First-principles data

1. Ta at the Σ5 (001) twist grain boundary in fcc Rh, substituting on the most compressed Rh site, one solute atom per 0.72 nm²: r2SCAN (remark: this method missed its lab check) ΔE_seg (bulk Rh substitutional reference, negative = exothermic segregation) 0.09 eV
2. interfacial Mo in the Rh(111)/Si₃N₄(0001) coincidence interface (beta polymorph of Si₃N₄), one solute atom per 1.56 nm², matched at 25:3 surface cells, rotated by 30°, Si3N4 strained by 2% and 2%: PBEsol (remark: not checked against measurements; an idealized interface, with no sites tried inside the Si3N4) segregation energy at the most stable site, relative to a substitutional site in bulk Rh (negative = favorable segregation) -0.23 eV
3. F at the coincidence interface of Rh(111) with Ti-terminated TiN(111), most stable interstitial site, one solute atom per 1.00 nm², matched at 16:13 surface cells, rotated by 13.9°, TiN strained by -0.4% and -0.4%: r2SCAN (remark: not checked against measurements; an idealized interface, with no sites tried inside the TiN) ΔE_seg (bulk Rh substitutional reference, negative = exothermic segregation) -2.27 eV